Simulation summary

At the r²SCAN level, cubic ordered V3Ge0.5Si0.5 (Pm-3, #200) shows a G-modulus of 84.4 GPa, an E of 222 GPa, a Poisson's ratio of 0.32, a D_calc of 6.48 g/cc, a bulk modulus under hydrostatic loading of 201 GPa and a universal anisotropy index A^U of 0.13.